| Formula | Case | Method | Nearest-neighbour P–O distance, charge state +5 [angstrom] | Nearest-neighbour P–O distance, charge state +3 [angstrom] | Nearest-neighbour P–O distance, charge state +1 [angstrom] | Nearest-neighbour P–O distance, charge state -1 [angstrom] |
|---|---|---|---|---|---|---|
| Y3Al5O12 garnet | interstitial P atom (P_{i}) | DD-RSH-CAM | 1.52 | 1.56 | 1.61 | 1.77 |